| Compound | Symmetry | Method | Magnetic moment [μB/atom] |
|---|---|---|---|
| ZnBeGeO₄ | Pnma | r2SCAN meta-GGA | 0.0 |
| La₂NiPt | Amm2 | r2SCAN meta-GGA | 0.0 |
| ScTaS₄ | C2 | r2SCAN meta-GGA | 0.0 |
| Hf2NH2 | P-3m1 | r²SCAN+rVV10 | 0.0 |